Rb<sub>2</sub>NiF<sub>6</sub> (rubidium hexafluoronickelate(IV)) in Fm-3m, no. 225 by PW91 => electron band mass 3.85 m0
SiH in P-3m1, -3% biaxial strain in the (0001) plane, other dimensions held by rev-vdW-DF2 => electron band mass 0.30 m0
Ga<sub>2</sub>AlN<sub>3</sub> in P6<sub>3</sub>mc, no. 186 by PBE+D4 => electron band mass 0.22 m0
antiperovskite Ca3NBi in Pm-3m by GGA-PBEsol => electron band mass 0.12 m0